DFT results

Ti2MoMn [P4/mmm] by DFT-r2SCAN → electron occupation of the 3d subshell per titanium atom 2.9, occupied Ti 3d band center relative to the Fermi level -1.55 eV, electron occupation of the 4d subshell per molybdenum atom 5.6, occupied Mo 4d band center relative to the Fermi level -1.79 eV, electron occupation of the 3d subshell per manganese atom 5.6, occupied Mn 3d band center relative to the Fermi level -2.67 eV
PdSbTe [P2<sub>1</sub>/c] by r2SCAN+rVV10 → electron occupation of the 4d subshell per palladium atom 9.2, occupied Pd 4d band center relative to the Fermi level -3.86 eV, electron occupation of the 5s subshell per antimony atom 1.8, occupied Sb 5s band center relative to the Fermi level -9.45 eV, electron occupation of the 5p subshell per antimony atom 3.1, occupied Sb 5p band center relative to the Fermi level -3.61 eV